Computed values

| formula | symmetry | case | functional | remark | formation energy from the elements [eV per atom] |
|---|---|---|---|---|---|
| inverse perovskite Sc3InN | - | - | MACE-MPA-0 (machine-learned potential) | - | -1.15 |
| VCoSiGe | #25 | periodic 1/1 multilayer | PBEsol | - | -0.36 |
| Hf2Ru2SiGe | #187 | periodic 2/2 multilayer | AM05 | - | -0.66 |
| Ta2WMn | #123 | - | optB88-vdW | doubtful: it includes the strain energy of another functional's geometry | -0.15 |
| BSiGeAs | I212121 | 1 + 1 superlattice | PBEsol | - | 0.01 |
| Pb2CdSnSe2S2 | #6 | periodic 1/1 multilayer | MACE-MPA-0 (machine-learned potential) | - | -0.49 |
| HfCoB3 | #63 | - | PBEsol | - | -0.74 |
| CsAuHgTe2 | Cmme | - | PBEsol | - | -0.41 |